Calculated properties

ordered HfS0.5Se1.5 (space group Pm) was studied in rev-vdW-DF2 (remark: doubtful: it includes the strain energy of another functional's geometry), where its ΔE_f equals -1.5 eV/atom. ZnInF6 (space group R-3) ([0001], [1-100] shear strain component = +5.4%) was studied in HSE06 hybrid DFT (remark: without LO-TO splitting), where its highest Γ-point phonon frequency equals 558 1/cm. CaMgCu (space group P4/nmm) was studied in HSE06 hybrid DFT, where its near-Fermi-level density of states (DOS, window half-width ≈ 0.2 eV) equals 0.579 states/eV per atom. Within SevenNet-0 (machine-learned potential), ReRh2 (space group Cmcm) (under biaxial strain of -1% in the (010) plane) is found to have a lowest zone-center optical phonon frequency (negative if imaginary) of 29.35 1/cm. Within HSE06 hybrid DFT, MgSnZn3O5 (space group Imm2) is found to have a volume per atom of 13 Å3/atom. HfTa2W3C6 (space group P4/mmm) was studied in HSE06 hybrid DFT, where its volume per atom equals 11 Å3/atom. ordered Zn0.5Cd0.5O (space group P4/mmm) (uniaxial strain ε = +2.4% along [001]) was studied in r2SCAN meta-GGA (remark: without LO-TO splitting), where its highest Γ-point phonon frequency equals 444 1/cm. CaBe2N2 (space group I4/mcm) was studied in mBEEF, where its calculated direct band gap equals 3.107 eV. PtPdAgZn (space group Pmmm) was studied in DFT (PBEsol), where its ΔE_f equals -0.3 eV/atom. Within PET-MAD-S 1.6 (machine-learned potential), Sc2InGaN4 (space group Amm2) is found to have a volume per atom of 14 Å3/atom. Within HSE06 hybrid DFT, half-Heusler MgPtSn is found to have a bulk modulus B_0 of 101 GPa. Within TASK, rock-salt InP (space group Fm-3m) is found to have a near-Fermi-level density of states (DOS, window half-width ≈ 0.2 eV) of 0.471 states/eV per atom and a mean carrier speed at the Fermi energy of 7.117 10⁵ m/s. Within r2SCAN meta-GGA, ordered BaSe0.8Te0.2 (space group I4/m) is found to have a volume per atom of 38 Å3/atom. Within r2SCAN meta-GGA, CsKSe (space group P42/mmc) is found to have a Debye temperature from elastic constants of 113.6 K. Within HSE06 hybrid DFT, ZrSi2N4 (space group R3m) is found to have a calculated VBM–CBM gap of 3.2 eV. TiSTe (space group P-3m1) (-3% biaxial strain in the (0001) plane) was studied in rVV10, where its near-Fermi-level density of states (DOS, window half-width ≈ 0.2 eV) equals 0.554 states/eV per atom, its strain energy per atom equals 16.29 meV/atom and its half-trace of the in-plane stress tensor (compression negative) equals -3.789 GPa. Within AM05, Y2NS (space group R3m) is found to have a near-Fermi-level density of states (DOS, window half-width ≈ 0.2 eV) of 0.447 states/eV per atom and a mean carrier speed at the Fermi energy of 3.785 10⁵ m/s. Hf2ZrSeTe5 (space group P3m1) (at 6 GPa) was studied in optB88-vdW, where its volume per atom equals 27 Å3/atom. MgPtCuGa (space group F-43m) was studied in r2SCAN meta-GGA, where its near-Fermi-level density of states (DOS, window half-width ≈ 0.2 eV) equals 0.284 states/eV per atom and its mean carrier speed at the Fermi energy equals 11.21 10⁵ m/s. Ba2AlBiO6 (space group Fm-3m) was studied in r2SCAN+rVV10, where its ΔE_f equals -2.5 eV/atom. Within r2SCAN meta-GGA, CdAsP (space group I212121) is found to have a bulk modulus B_0 of 48 GPa. Within PET-OMAD-S (machine-learned potential), TaTi3Au2 (space group Amm2) (remark: without LO-TO splitting) is found to have a highest Γ-point phonon frequency of 283 1/cm. Within rev-vdW-DF2, YNiAl (space group P-62m) is found to have a volume per atom of 18 Å3/atom. Within DFT (PBEsol), TiTa2Nb2 (space group C2/m) (remark: without LO-TO splitting) is found to have a highest Γ-point phonon frequency of 186 1/cm.